First-principles data

1. an extra Nb atom in amorphous Pd80Si20, relaxed from the largest voids, mean over sites: PBEsol on r2SCAN geometries (remark: the same calculation in r2SCAN missed its lab check; a learned potential made the glass; other atoms move most in some hops; single hops understate the barrier to diffusion) barrier of the easiest single hop 1.05 eV